Relaxed structures from a DFT study of these cases:
- Ag on Zr's site in ZrN (Fm-3m)
- Ag on N's site in ZrN (Fm-3m)
- interstitial Ag in ZrN (Fm-3m)
- an added Ag atom in ZrN (Fm-3m)
- dissolved Ag in ZrN (Fm-3m)
- Ag migration by the interstitial mechanism in ZrN (Fm-3m)
- Ag migration by the vacancy mechanism in ZrN (Fm-3m)
- a neutral N vacancy in ZrN (Fm-3m)

They can include metastable forms and reference structures, such as a clean host or a free molecule. Learned potentials proposed many of the starting structures, and made any amorphous part.

The perfect supercell (64 N and 64 Zr atoms), relaxed in r2SCAN:
128
Lattice="0 9.1721 9.1721 9.1721 0 9.1721 9.1721 9.1721 0" pbc="T T T"
N 2.289 2.293 2.292
Zr 4.582 2.292 2.292
N 4.582 4.586 2.292
Zr 6.875 4.586 2.292
N 6.875 6.879 2.292
Zr 9.168 6.879 2.292
N 9.168 9.172 2.292
Zr 11.461 9.172 2.292
N 4.582 2.293 4.585
Zr 6.875 2.293 4.585
N 2.289 4.586 4.585
Zr 4.582 4.586 4.585
N 6.875 4.586 4.585
Zr 9.168 4.586 4.585
N 4.582 6.879 4.585
Zr 6.875 6.879 4.585
N 9.168 6.879 4.585
Zr 11.461 6.879 4.585
N 6.875 9.172 4.585
Zr 9.169 9.172 4.585
N 11.461 9.172 4.585
Zr 13.754 9.172 4.585
N 9.168 11.465 4.585
Zr 11.461 11.465 4.585
N 6.875 2.293 6.879
Zr 9.168 2.293 6.878
N 4.582 4.586 6.878
Zr 6.875 4.586 6.878
N 9.168 4.586 6.878
Zr 11.461 4.586 6.878
N 2.289 6.879 6.878
Zr 4.582 6.879 6.878
N 6.875 6.879 6.878
Zr 9.168 6.879 6.878
N 11.461 6.879 6.878
Zr 13.754 6.879 6.878
N 4.582 9.172 6.878
Zr 6.875 9.172 6.878
N 9.168 9.172 6.878
Zr 11.461 9.172 6.878
N 13.755 9.172 6.878
Zr 16.047 9.172 6.878
N 6.875 11.465 6.878
Zr 9.168 11.464 6.879
N 11.461 11.465 6.878
Zr 13.754 11.465 6.878
N 9.168 13.758 6.878
Zr 11.461 13.758 6.878
N 9.168 2.293 9.171
Zr 11.461 2.293 9.171
N 6.875 4.586 9.171
Zr 9.168 4.586 9.171
N 11.461 4.586 9.171
Zr 13.754 4.585 9.171
N 4.582 6.879 9.171
Zr 6.875 6.879 9.171
N 9.168 6.879 9.171
Zr 11.461 6.879 9.171
N 13.754 6.879 9.171
Zr 16.047 6.879 9.171
N 2.289 9.172 9.171
Zr 4.582 9.172 9.171
N 6.875 9.172 9.171
Zr 9.168 9.172 9.171
N 11.461 9.172 9.171
Zr 13.754 9.172 9.171
N 16.047 9.172 9.171
Zr 18.341 9.172 9.171
N 4.582 11.465 9.171
Zr 6.875 11.465 9.171
N 9.168 11.465 9.171
Zr 11.461 11.465 9.171
N 13.754 11.465 9.171
Zr 16.047 11.465 9.172
N 6.875 13.758 9.171
Zr 9.168 13.758 9.171
N 11.461 13.758 9.171
Zr 13.754 13.758 9.171
N 9.168 16.051 9.171
Zr 11.461 16.051 9.171
N 9.168 4.586 11.464
Zr 11.461 4.586 11.464
N 6.875 6.879 11.464
Zr 9.168 6.879 11.464
N 11.461 6.879 11.464
Zr 13.754 6.879 11.464
N 4.582 9.172 11.464
Zr 6.875 9.172 11.464
N 9.168 9.172 11.464
Zr 11.461 9.172 11.464
N 13.754 9.172 11.464
Zr 16.047 9.172 11.464
N 6.875 11.465 11.464
Zr 9.168 11.465 11.464
N 11.461 11.465 11.464
Zr 13.754 11.465 11.464
N 16.047 11.465 11.464
Zr 18.34 11.465 11.464
N 9.168 13.758 11.464
Zr 11.461 13.758 11.464
N 13.754 13.758 11.464
Zr 16.047 13.758 11.464
N 11.462 16.051 11.464
Zr 13.755 16.051 11.464
N 9.168 6.879 13.757
Zr 11.461 6.879 13.757
N 6.875 9.172 13.757
Zr 9.168 9.172 13.757
N 11.461 9.172 13.757
Zr 13.754 9.172 13.757
N 9.168 11.465 13.757
Zr 11.461 11.465 13.757
N 13.754 11.465 13.757
Zr 16.047 11.465 13.757
N 11.461 13.758 13.757
Zr 13.754 13.758 13.757
N 16.047 13.758 13.758
Zr 18.34 13.758 13.757
N 13.754 16.051 13.757
Zr 16.047 16.051 13.757
N 9.168 9.172 16.05
Zr 11.461 9.172 16.05
N 11.461 11.465 16.05
Zr 13.754 11.465 16.05
N 13.754 13.758 16.05
Zr 16.047 13.758 16.05
N 16.047 16.051 16.05
Zr 18.34 16.051 16.051
